Computed values

Formula  Method  G_VRH [GPa]  Isotropic Young's modulus in the Voigt–Reuss–Hill (VRH) scheme [GPa]  C11 [GPa]  C12 [GPa]  C44 [GPa]  Poisson's ratio (Hill)
spinel Lu₂CdS₄  MACE-MPA-0 (machine-learned potential)  21.79  58.86  86.81  54.90  26.86  0.350